Computed values

the dipolar dissociation (DD) channel e⁻ + ScCl2Br → Cl⁻ + [ScClBr]⁺ + e⁻ (gas phase) was studied in CCSD(T)//ωB97X-D3(BJ) (remark: not checked against measurements), where its thermodynamic threshold (T = 0 K) equals 8.80 eV. the gas-phase reaction Ru(chd)(CO)3 → Ru(chd)(CO)2 + CO (chd: 1,3-cyclohexadiene) was studied in PBE0-D3(BJ), where its Ru-C internuclear distance to the outgoing ligand in the undissociated reactant equals 1.915 angstrom, its total Wiberg-Mayer bond index to the leaving ligand equals 0.88, its k_rel (relaxed force constant) of the bond undergoing dissociation equals 265 N/m, its q_Bader(leaving ligand) in the reactant equals -0.18 e and its De to unrelaxed fragments equals 210 kJ mol⁻¹. Within DFT (r2SCAN), wurtzite Zn0.67Mg0.33O with Y on 4.17% of the cation sites and compensating vacancies on 2.08% of the cation sites (stress-free, one quasi-random Zn29Mg16Y2O48 cell, single domain) (remark: the same calculation in r2SCAN+rVV10 missed its lab check) is found to have a piezoelectric modulus d33 of 19.2 pm/V, a piezoelectric modulus d31 of -7.9 pm/V, a piezoelectric modulus d15 of -8.9 pm/V and a d33,f (clamped film, along c) of 9.79 pm/V. the dissociation of rearranged MoHCl4⁺ into MoHCl3 and Cl⁺ in the gas phase was studied in ωB97M-V//ωB97X-D3(BJ) (remark: not checked against measurements), where its ΔE of dissociation at 0 K equals 7.10 eV. Within PBE0-D3(BJ)/SMD//B3LYP-D4, the Si–N bond-breaking reaction between HF2⁻ and a cluster mimicking silicon nitride (Si(NH2)2(OH)-N(SiH3)2) under aqueous conditions (3 further explicit waters, etchant at 1 mol/L, associative path) (remark: this method missed its lab check; the change with temperature is unreliable; probably overstates the barrier, as another protonated group would leave first; ωB97M-V's Si-N barriers are far below those from measured etch rates) is found to have a common logarithm of the transition-state theory (TST) rate per bond per second in 1 molar etchant at 80 °C of 4.0. Within DFT-PBEsol, the band of the antisymmetric N-H stretch of hydrogen-bonded NH2 bonded to Si (one mode per cell) at the reacting site after the step N-H* + MoCl5 → N-MoCl4* + HCl on NH2/NH-terminated β-Si3N4(0001) (6.0 NH2 nm⁻², 6.0 NH nm⁻²) (1.5 nm² cell) (remark: the product may have lower forms) is found to have a mean length of the bonds involved in the stretch of 1.028 angstrom. the gas-phase reaction Nb(NtBu)(NEt2)3 + H2O → Nb(NtBu)(NEt2)2(OH) + HNEt2 was studied in PBE0-D3(BJ), where its imaginary frequency of the transition state (absolute value) equals 557 1/cm, its interatomic distance between oxygen and hydrogen in the transition state, for the bond that breaks equals 1.117 angstrom, its interatomic distance between niobium and nitrogen in the transition state, for the bond that breaks equals 2.243 angstrom, its internuclear distance of the partially formed N-H bond in the activated complex equals 1.409 angstrom and its internuclear distance of the partially formed Nb-O bond in the activated complex equals 2.337 angstrom. a substrate-free Hf0.5Zr0.5O2 film with a thickness of 8 cation layers, cut parallel to the (011) plane of the polar Pca21 crystal (polar axis c, Hf and Zr in alternate planes, with 1 × (O²⁻ added on the positive face and O²⁻ taken off on the negative face) per 37 Å² cell) was studied in PBEsol on r2SCAN+rVV10 geometries (remark: not checked against measurements; includes the effect of the field from its faces' net charge; it may have no barrier to the lower form; rough, as the bare film leaves this phase; only metastable), where its energy change relative to the bare film per pair of surface charges added (negative = favorable) equals 1.850 eV. Within CCSD(T)//ωB97X-D3(BJ), the gas-phase dissociative ionization e⁻ + SnMe(vinyl) → Sn(vinyl)⁺ + CH3 + 2 e⁻ (remark: not checked against measurements) is found to have a thermodynamic threshold (T = 0 K) of 9.12 eV. Within RPBE//rev-vdW-DF2, *MoI4 → *MoI3 + *I on Mo3Si(110) (Si-terminated) (remark: this method puts whole depositions too far uphill) is found to have a ΔE_rxn (species adsorbed separately) of -0.79 eV. A surface Mo atom (bonded to 10 Mo, and to O of the adsorbate; 0.1 Å above the adsorbate-free surface's top heavy atom) beside intact adsorbed MeOH on bare Mo(110) (coverage 0.89 per nm²) was studied in RPBE ΔSCF on r2SCAN+rVV10 geometries (remark: at best metastable, as a reacted form is lower), where its molybdenum 3d5/2 electron binding energy below the Fermi level after calibration against a single experimental peak equals 227.87 eV and its binding energy offset of the molybdenum 3d5/2 photoemission peak from the substrate's own peak equals -0.03 eV. Within r2SCAN+rVV10//rev-vdW-DF2, adsorbed SiFN(CH3)2 on Si-terminated tetragonal MoSi2(112) (remark: the same calculation in rev-vdW-DF2 missed its lab check; the surface itself rearranges) is found to have a formation energy with respect to gaseous CH4, NH3, SiH4, HF and H2 of -0.74 eV.